DFT results

HfH(cyclo[CCHCHCHCH])Cp(NH) adsorbed on Hf/N-terminated HfN(100) by rev-vdW-DF2 => longest C-C bond length within the adsorbate 1.46 Å, Hf-H bond length within the adsorbate 2.05 Å, Hf-N bond length within the adsorbate 2.06 Å